First-principles data

According to optB88-vdW//rev-vdW-DF2, the reaction RuO(PhEt)* → Ru(PhEt)* + O* on Ru(10-15) (PhEt: ethylbenzene) (remark: this method puts whole depositions too far uphill) has a reaction energy (each species adsorbed separately) of -0.54 eV.

According to HSE06 on r2SCAN geometries, the (110) antiphase boundary in cubic aluminium arsenide (AlAs) in F-43m (laterally shifted from the ideal geometry, p = 2×10²⁰ cm⁻³) (remark: not checked against measurements; the cell has little or no gap) has a fault energy of 883 mJ/m².

According to r2SCAN+rVV10, the etch step (*O)3Si(CH3) + HF(g) → (*O)2SiF(CH3) + *OH (HF breaking the Si-O back bond) on low-cristobalite SiO2(101) carrying 4.9 single silanol (≡Si–OH) sites per nm² (1.63 nm² slab model) (remark: charges from the smooth valence density) has a total Bader charge of the atoms that came from the gas (at the transition state) of -0.12 e and a total Bader charge of the atoms that came from the gas (with the products adsorbed) of -0.13 e.

At the transition-state theory on optB88-vdW//r2SCAN+rVV10 level, the reaction [S]* + HfCp(OMe)3 → OMe* + [S]Hf(C5H5)(OMe)2 (HfCp(OMe)3 = (cyclopentadienyl)trimethoxohafnium) at a full inhibitor layer of butanethiol (bound by BuSH → C4H9* + S* + ½ H2; 2.7 per nm²) on bare W(110) slab (1.48 nm² surface unit cell, gas-phase pressure of 10 Pa) (remark: not checked against measurements; no saddle was found; the products lie above the transition state; with estimated vibrations) shows a log10 of the net rate per site in s⁻¹, ignoring competing reactions (150 °C) of -41.9, a log10 of the net rate per site in s⁻¹, ignoring competing reactions (250 °C) of -33.2 and a log10 of the net rate per site in s⁻¹, ignoring competing reactions (350 °C) of -27.4.

At the RPBE//rev-vdW-DF2 level, an adlayer of dmbd on Al-terminated RuAl(100) (1.61 nm² cell, dmbd: 2,3-dimethylbutadiene) (remark: not checked against measurements; a forced packing, past saturation) shows a mean adsorption energy per adsorbate (negative if bound) (3.7 per nm²) of 0.52 eV and a mean adsorption energy per adsorbate (negative if bound) (4.3 per nm²) of 1.11 eV.

At the r2SCAN meta-GGA level, an O atom (bonded to 1 In and 2 Ga; 3.11 Å from the defect) at an O vacancy holding one H (charge +1; as H on metal; the missing O was bonded to 1 In and 2 Ga; nearest metals Ga at 1.9 Å, Ga at 2.0 Å, In at 2.3 Å, In at 3.3 Å and Ga at 3.5 Å) in amorphous InGaO_x (In/Ga = 1/2) (remark: such values missed their lab check; a learned potential made the glass) shows a quadrupole coupling C_Q of ¹⁷O of 6.05 MHz and a field-gradient asymmetry η of 0.05.

According to r2SCAN ΔSCF on r2SCAN+rVV10 geometries, an O atom (in CO; bonded to C) of reacted CO (inserted into a surface Si-Si bond) on Si(100)-(2×1) with two H atoms per dimer, one at each end (θ = 0.85 nm⁻²) (remark: other products may be lower; less sure, as electrons probably drifted into a level that the hole pulls down) has a core-level O 1s binding energy (from the vacuum level of the adsorbate-free surface, calibrated to one measured line) of 535.54 eV.

At the a collision-limit estimate on r2SCAN-D4//PBE0-D3(BJ) level, the gas-phase reaction Nb(iBu)Cl4 → NbCl4 + iBu (remark: not checked against measurements) shows a log10 of an upper bound on the high-pressure rate constant in s⁻¹ (200 °C) of 3.9, a log10 of an upper bound on the high-pressure rate constant in s⁻¹ (300 °C) of 6.8 and a log10 of an upper bound on the high-pressure rate constant in s⁻¹ (400 °C) of 8.8.

According to r2SCAN meta-GGA, an In atom (neighbours O at 2.14, 2.14, 2.19, 2.19, 2.20 and 2.31 Å; nearest metal Zn at 3.03 Å; 4.34 Å from the defect) at an O vacancy (charge +1; the missing O was bonded to 3 In; nearest metals In at 1.8 Å, In at 2.3 Å, In at 3.4 Å, In at 3.6 Å and In at 3.7 Å) in amorphous In-Zn oxide (In:Zn = 2:1) (remark: a learned potential made the glass; it may ionize in a larger cell; this form is never the stable one in HSE06) has a net s spin on the atom (in its PAW sphere) of 0.003 electrons, a net p spin on the atom (in its PAW sphere) of 0.002 electrons and a net d spin on the atom (in its PAW sphere) of 0.001 electrons.

According to ωB97X-D3(BJ), gaseous HfOBr⁻ (singlet, anion of: bromooxohafnium) has a harmonic wavenumber (mode 1 of 3 in ascending order) of 113 cm-1, a harmonic wavenumber (mode 2 of 3 in ascending order) of 209 cm-1 and a harmonic wavenumber (mode 3 of 3 in ascending order) of 915 cm-1.

According to ωB97M-V//ωB97X-D3(BJ), the gas-phase reaction Hf(CH3)2Cp2 + SiF(OH)(OSiH3)2 → Hf(OSiF(OSiH3)2)(CH3)Cp2 + CH4 (second reactant: a molecular model of a silanol beside a fluoride; surface modeled: silica) has a Eckart tunneling factor at the highest transition state (100 °C) of 1.1, a Eckart tunneling factor at the highest transition state (200 °C) of 1, a Eckart tunneling factor at the highest transition state (300 °C) of 1 and a Eckart tunneling factor at the highest transition state (400 °C) of 1.

According to binary-encounter-Bethe (BEB) theory on Hartree-Fock orbitals with an ωB97M-V threshold, gaseous ZnMe(CH2tBu) (name: methyl(neopentyl)zinc) (remark: not checked against measurements) has a total electron-impact ionization cross section at 10 eV of 0.194 Å², a total electron-impact ionization cross section at 12 eV of 0.603 Å², a total electron-impact ionization cross section at 15 eV of 2.27 Å², a total electron-impact ionization cross section at 20 eV of 6.48 Å², a total electron-impact ionization cross section at 30 eV of 12.7 Å² and a total electron-impact ionization cross section at 50 eV of 18.0 Å².